Calculated properties

[r2SCAN+rVV10] GaBN2 [Aem2], at 2 GPa: theoretical E_g^dir = 3.849 eV
[r2SCAN+rVV10] monoclinic Al2Se5 [#12], P = 3 GPa: theoretical E_g^dir = 1.815 eV